First-principles data

Nb5 cluster adsorbed on clean GaN(10-10), no reaction with the surface by rev-vdW-DF2 (remark: the same calculation in r2SCAN+rVV10 missed its lab check; a larger cell may hold a lower, longer shape) -> energy of the heaped or upright form less the flat-lying form 0.79 eV
Au2 cluster adsorbed on clean InP(110), no reaction with the surface by HSE06+D3(BJ)//r2SCAN+rVV10 (remark: the same calculation in r2SCAN+rVV10 missed its lab check) -> energy of the heaped or upright form less the flat-lying form 1.69 eV
Re_5 adsorbed on pristine rutile TiO2(110), no reaction with the surface by rev-vdW-DF2 (remark: the same calculation in r2SCAN+rVV10 missed its lab check; depends on the slab's thickness) -> energy of the heaped or upright form less the flat-lying form -1.69 eV
2-atom tin cluster adsorbed on the α-cristobalite SiO2(101) surface bearing 2.4 trimethylsiloxy and 2.4 OH groups per nm², no reaction with the surface by rev-vdW-DF2 (remark: the same calculation in r2SCAN+rVV10 missed its lab check; may include a change of the surface itself; an atom lies within the surface) -> energy of the heaped or upright form less the flat-lying form -0.18 eV
a 5-atom Zn cluster on Al(111), unreacted with the surface by RPBE (remark: the same calculation in r2SCAN+rVV10 missed its lab check; a larger cell may hold a lower, longer shape) -> energy of the heaped or upright form less the flat-lying form 0.23 eV
adsorbed Mg cluster of size n = 5 on Rh(111), no reaction with the surface by PBEsol (remark: the same calculation in r2SCAN+rVV10 missed its lab check) -> energy of the heaped or upright form less the flat-lying form 1.30 eV
cluster of 6 Fe atoms on a single layer of 1T-HfS2, no reaction with the surface by r2SCAN+rVV10 (remark: this method missed its lab check; rests on an intact structure that is metastable against reacting with the surface; its magnetic state differs between methods; the flat form isn't level) -> energy of the heaped or upright form less the flat-lying form -0.30 eV
a 4-atom Bi cluster on monolayer WS2, unreacted with the surface by PBEsol (remark: the same calculation in r2SCAN+rVV10 missed its lab check) -> energy of the heaped or upright form less the flat-lying form -1.90 eV
a 3-atom Nb cluster on bare GaAs(110), unreacted with the surface by PBEsol (remark: the same calculation in r2SCAN+rVV10 missed its lab check; an atom lies within the surface; the two forms lie at unlike depths, so it's no preference of shape; the heaped form may be barely stable, or a saddle; the flat form isn't level) -> energy of the heaped or upright form less the flat-lying form 2.59 eV
a 2-atom Nb cluster on TiN(111), with a full layer of NH in the places of the next N, unreacted with the surface by PBEsol (remark: the same calculation in r2SCAN+rVV10 missed its lab check; rests on an intact structure that is metastable against reacting with the surface; an idealized termination) -> energy of the heaped or upright form less the flat-lying form 3.17 eV
cluster of 5 Ni atoms on a single layer of 1T-PtSe2, no reaction with the surface by rev-vdW-DF2 (remark: the same calculation in r2SCAN+rVV10 missed its lab check; rests on an intact structure that is metastable against reacting with the surface; the heaped form may be barely stable, or a saddle; the flat form isn't level) -> energy of the heaped or upright form less the flat-lying form 0.11 eV
a 4-atom Sn cluster on Si(111), with one CH3 on each top Si atom, unreacted with the surface by r2SCAN+rVV10 (remark: this method missed its lab check) -> energy of the heaped or upright form less the flat-lying form 0.22 eV
adsorbed Mn cluster of size n = 6 on Mo(110), no reaction with the surface by RPBE (remark: the same calculation in r2SCAN+rVV10 missed its lab check) -> energy of the heaped or upright form less the flat-lying form 1.10 eV
adsorbed Zn cluster of size n = 2 on Cu(111), no reaction with the surface by PBEsol (remark: the same calculation in r2SCAN+rVV10 missed its lab check) -> energy of the heaped or upright form less the flat-lying form 0.86 eV
Zn4 cluster adsorbed on clean MgO(100), no reaction with the surface by r2SCAN+rVV10 (remark: this method missed its lab check) -> energy of the heaped or upright form less the flat-lying form -0.42 eV
Au_5 on hydroxylated monoclinic HfO2(-111) (2.3 terminal, 2.3 bridging OH per nm²), no reaction with the surface by PBEsol (remark: the same calculation in r2SCAN+rVV10 missed its lab check) -> energy of the heaped or upright form less the flat-lying form 0.06 eV
a 6-atom Co cluster on bare AlN(10-10), unreacted with the surface by rev-vdW-DF2 (remark: the same calculation in r2SCAN+rVV10 missed its lab check; a larger cell may hold a lower, longer shape; the flat form isn't level) -> energy of the heaped or upright form less the flat-lying form -0.06 eV